Simulation summary

amorphous HfO<sub>2</sub> with a surface OH density of 6.7 nm⁻², C atom (bonded to H and 2 C; one of 5 alike) of intact adsorbed benzaldehyde, coverage 0.84 per nm² by HSE06 ΔSCF on r2SCAN+rVV10 geometries (remark: not checked against measurements; one small patch, and a learned potential made the glass; less sure, as electrons probably drifted into a level that the hole pulls down) => core-level C 1s binding-energy shift (relative to C bonded to H and 2 C in gaseous benzaldehyde, a mean over 5 such atoms) -0.67 eV
[As(C<sub>2</sub>H<sub>3</sub>O<sub>2</sub>)(OH)<sub>2</sub>] = [AsO(C<sub>2</sub>H<sub>3</sub>O<sub>2</sub>)(OH)]⁻ + H⁺ in aqueous solution, ligand, in any protonation state: acetate by ωB97M-V/SMD//B3LYP-D4 with 12 explicit outer waters (remark: this method missed its lab check; the method's mean absolute error on like measurements is 1.6 log units) => −log K<sub>a</sub> at 25 °C 8.5, Δ<sub>r</sub>G⦵(25 °C) 48.7 kJ/mol
fluorinated α-Al2O3(0001), with 10.2 F per nm², reaction Al(DME)* + 3 F* → Al vacancy + AlF3(DME)(g) (DME = 1,2-dimethoxyethane) at a top Al atom (originally bonded to 3 F and 3 O), in a rebuilt form of the surface, 1.37 nm² cell by RPBE//r2SCAN+rVV10 (remark: not checked against measurements; a state may be metastable; the surface has many rebuilt forms, and lower ones may exist) => ΔE<sub>des</sub> of the etch product 2.52 eV
CH<sub>3</sub>OH* → CH<sub>3</sub>O* + H* on Ir(211) precovered with 1.6 hfac nm⁻², 1.82 nm² cell, hfac: hexafluoroacetylacetonate by r2SCAN+rVV10//rev-vdW-DF2 (remark: the same calculation in rev-vdW-DF2 missed its lab check on clean surfaces' barriers) => E<sub>TS</sub> − E<sub>IS</sub>, with the adsorbed reactant as initial state 0.98 eV, reverse barrier height, E<sub>b</sub>,rev, from products at infinite separation on the surface 1.35 eV
antipolar o-ZrO<sub>2</sub> (Pbca) with 12.5% of cation sites occupied by Y and 6.25% by W, stress-free, one quasi-random Zr26Y4W2O64 cell by r2SCAN+rVV10 (remark: not checked against measurements) => shortest lattice parameter of the pseudocubic cell 5.061 angstrom, middle pseudocubic lattice parameter 5.108 angstrom, longest pseudocubic lattice parameter 5.278 angstrom
Mg-doped, O-deficient tetragonal HfO<sub>2</sub> (P42/nmc) with Mg on 6.25% of cation sites and compensating vacancies on 3.12% of O sites, clamped to the polar phase's (001) plane at -2% biaxial strain, in its own lowest orientation, one quasi-random Hf30Mg2O62 cell by r²SCAN (remark: the same calculation in r2SCAN+rVV10 missed its lab check; the tetragonal cell is distorted, and is tetragonal only on average) => mean static relative permittivity at constant strain 30.6, out-of-plane static dielectric constant at fixed strain, with the fourfold axis along the film normal 19.2, lowest principal clamped static permittivity ε^S 19.1, intermediate principal component of the static permittivity tensor (clamped) 32.4, greatest principal value of the static relative permittivity tensor at zero strain change 40.4
aqueous oxidation of the Si-Si bond of Si(OH)3-SiH2BH3⁻ (a cluster model of boron-doped silicon) by H2O2, 3 further explicit waters, etchant at 1 mol/L, an alternative to the lowest path found, multistep oxidation by ωB97M-V/SMD//B3LYP-D4 (remark: this method missed its lab check) => Gibbs free energy of activation ΔG‡ at 25 °C for the greatest climb from the reactants or any previously reached minimum 125.2 kJ/mol
gaseous IrH(CH3)Cl3 by ωB97X-D3(BJ) (remark: a species has a lower, rearranged form) => net dipole moment 2.58 D